DFT results

## SrTiO$_{3}$ perovskite, (110) film clamped to the lattice of LaNiO3, space group Imm2
r²SCAN+rVV10 results
remark: not checked against measurements
O-projected weight of the valence band edge: 0.97
relative contribution of Ti orbitals to the CB edge: 0.92

## Ge-substituted perovskite SrTiO$_{3}$ (1 Ge on Ti sites per 4 formula units), stress-free, space group P4/m
r²SCAN+rVV10 results
remark: not checked against measurements
O-projected weight of the valence band edge: 0.99
relative contribution of Ti orbitals to the CB edge: 0.96

## (110)-stacked superlattice of perovskite-structured SrTiO$_{3}$ and BaZrO$_{3}$, 3 and 1 cation planes in turn, stress-free, space group Pmc21
r²SCAN+rVV10 results
remark: not checked against measurements
O-projected weight of the valence band edge: 0.99
relative contribution of Ti orbitals to the CB edge: 0.87
relative contribution of Zr orbitals to the CB edge: 0.07

## (110) MgO/BeO superlattice in the rock-salt structure, 7 and 1 cation planes in turn, stress-free, space group Pm
r²SCAN+rVV10 results
remark: not checked against measurements
O-projected weight of the valence band edge: 0.98
relative contribution of O orbitals to the CB edge: 0.51
relative contribution of Mg orbitals to the CB edge: 0.40
relative contribution of Be orbitals to the CB edge: 0.09